Calculated properties

Task: estimate the GGA-PBEsol result for RhBa₂ (P3̄m1, #164).
Answer: direction-averaged resistivity scaling figure of merit (ρ0λ) 23.89 10⁻¹⁶ Ω m², basal-plane ρλ 23.74 10⁻¹⁶ Ω m², ρ0 × λ (∥ c) 24.19 10⁻¹⁶ Ω m², ν_VRH 0.318, speed of sound (longitudinal, polycrystalline) 1.893 km/s and vt (polycrystal) 0.978 km/s

Task: estimate the r2SCAN meta-GGA result for Ba2ZnCuP2 (P-6m2).
Answer: direction-averaged resistivity scaling figure of merit (ρ0λ) 30.19 10⁻¹⁶ Ω m², basal-plane ρλ 22.12 10⁻¹⁶ Ω m² and ρ0 × λ (∥ c) 111.7 10⁻¹⁶ Ω m²

Q: What does GGA-PBEsol give for Mg₄SrK (F4̄3m, #216)?
A: The direction-averaged resistivity scaling figure of merit (ρ0λ) is 16.36 10⁻¹⁶ Ω m², the ν_VRH is 0.265, the speed of sound (longitudinal, polycrystalline) is 4.447 km/s, the vt (polycrystal) is 2.515 km/s and the Debye temperature from elastic constants is 263.7 K.

Task: estimate the GGA-PBEsol result for PdVS₂ (R3̄m, #166).
Answer: direction-averaged resistivity scaling figure of merit (ρ0λ) 22.25 10⁻¹⁶ Ω m², basal-plane ρλ 16.50 10⁻¹⁶ Ω m², ρ0 × λ (∥ c) 73.37 10⁻¹⁶ Ω m², ν_VRH 0.293, speed of sound (longitudinal, polycrystalline) 5.929 km/s and vt (polycrystal) 3.205 km/s

Q: What does GGA-PBEsol give for AgNbHf₂ (P4/mmm, #123)?
A: The direction-averaged resistivity scaling figure of merit (ρ0λ) is 9.198 10⁻¹⁶ Ω m², the basal-plane ρλ is 8.024 10⁻¹⁶ Ω m², the ρ0 × λ (∥ c) is 13.01 10⁻¹⁶ Ω m² and the ν_VRH is 0.371.

Task: estimate the GGA-PBEsol result for BaCa (Cmmm) (remark: doubtful).
Answer: direction-averaged resistivity scaling figure of merit (ρ0λ) 23.64 10⁻¹⁶ Ω m²

Task: estimate the r2SCAN meta-GGA result for MoAu2 (Fd-3m) (remark: doubtful: two programs disagree under PBEsol).
Answer: direction-averaged resistivity scaling figure of merit (ρ0λ) 9.982 10⁻¹⁶ Ω m²

Task: estimate the GGA-PBEsol result for ScCdSe₂ (P4/mmm, #123).
Answer: direction-averaged resistivity scaling figure of merit (ρ0λ) 14.80 10⁻¹⁶ Ω m², basal-plane ρλ 13.56 10⁻¹⁶ Ω m², ρ0 × λ (∥ c) 18.10 10⁻¹⁶ Ω m² and ν_VRH 0.349

Task: estimate the GGA-PBEsol result for SnPdSe₂ (R3̄m, #166).
Answer: direction-averaged resistivity scaling figure of merit (ρ0λ) 9.357 10⁻¹⁶ Ω m², basal-plane ρλ 9.646 10⁻¹⁶ Ω m², ρ0 × λ (∥ c) 8.827 10⁻¹⁶ Ω m², ν_VRH 0.341, speed of sound (longitudinal, polycrystalline) 4.031 km/s and vt (polycrystal) 1.982 km/s

Task: estimate the GGA-PBEsol result for ZnAuTa₂ (P4/mmm, #123).
Answer: direction-averaged resistivity scaling figure of merit (ρ0λ) 9.574 10⁻¹⁶ Ω m², basal-plane ρλ 7.504 10⁻¹⁶ Ω m², ρ0 × λ (∥ c) 21.36 10⁻¹⁶ Ω m², ν_VRH 0.319, speed of sound (longitudinal, polycrystalline) 4.333 km/s and vt (polycrystal) 2.236 km/s

Q: What does GGA-PBEsol give for CuLaCa₂ (P4mm, #99)?
A: The direction-averaged resistivity scaling figure of merit (ρ0λ) is 17.54 10⁻¹⁶ Ω m², the basal-plane ρλ is 17.17 10⁻¹⁶ Ω m², the ρ0 × λ (∥ c) is 18.34 10⁻¹⁶ Ω m², the ν_VRH is 0.263, the speed of sound (longitudinal, polycrystalline) is 3.528 km/s and the vt (polycrystal) is 2.001 km/s.

Q: What does GGA-PBEsol give for InCu₂Ni (P4/mmm, #123)?
A: The direction-averaged resistivity scaling figure of merit (ρ0λ) is 7.882 10⁻¹⁶ Ω m², the basal-plane ρλ is 7.612 10⁻¹⁶ Ω m², the ρ0 × λ (∥ c) is 8.483 10⁻¹⁶ Ω m², the ν_VRH is 0.346, the speed of sound (longitudinal, polycrystalline) is 4.787 km/s and the vt (polycrystal) is 2.320 km/s.

Task: estimate the GGA-PBEsol result for GaHf₂N (R3̄m, #166).
Answer: direction-averaged resistivity scaling figure of merit (ρ0λ) 15.99 10⁻¹⁶ Ω m², basal-plane ρλ 16.08 10⁻¹⁶ Ω m², ρ0 × λ (∥ c) 15.82 10⁻¹⁶ Ω m², ν_VRH 0.268, speed of sound (longitudinal, polycrystalline) 4.885 km/s and vt (polycrystal) 2.751 km/s

Task: estimate the GGA-PBEsol result for ZnLuCa (I4mm, #107).
Answer: direction-averaged resistivity scaling figure of merit (ρ0λ) 17.81 10⁻¹⁶ Ω m², basal-plane ρλ 18.39 10⁻¹⁶ Ω m², ρ0 × λ (∥ c) 16.77 10⁻¹⁶ Ω m², ν_VRH 0.234, speed of sound (longitudinal, polycrystalline) 3.561 km/s and vt (polycrystal) 2.099 km/s

Q: What does GGA-PBEsol give for Sn₂NiCo (P3̄m1, #164)?
A: The direction-averaged resistivity scaling figure of merit (ρ0λ) is 8.690 10⁻¹⁶ Ω m², the basal-plane ρλ is 7.284 10⁻¹⁶ Ω m², the ρ0 × λ (∥ c) is 14.16 10⁻¹⁶ Ω m², the ν_VRH is 0.320, the speed of sound (longitudinal, polycrystalline) is 4.832 km/s and the vt (polycrystal) is 2.485 km/s.

Q: What does GGA-PBEsol give for InWZr₂ (P4/mmm, #123)?
A: The direction-averaged resistivity scaling figure of merit (ρ0λ) is 14.46 10⁻¹⁶ Ω m², the basal-plane ρλ is 12.66 10⁻¹⁶ Ω m², the ρ0 × λ (∥ c) is 20.20 10⁻¹⁶ Ω m², the ν_VRH is 0.323, the speed of sound (longitudinal, polycrystalline) is 4.489 km/s and the vt (polycrystal) is 2.297 km/s.

Task: estimate the GGA-PBEsol result for Sc₂SbSe (R3̄m, #166).
Answer: direction-averaged resistivity scaling figure of merit (ρ0λ) 16.42 10⁻¹⁶ Ω m², basal-plane ρλ 14.92 10⁻¹⁶ Ω m², ρ0 × λ (∥ c) 20.55 10⁻¹⁶ Ω m², ν_VRH 0.258, speed of sound (longitudinal, polycrystalline) 5.055 km/s and vt (polycrystal) 2.887 km/s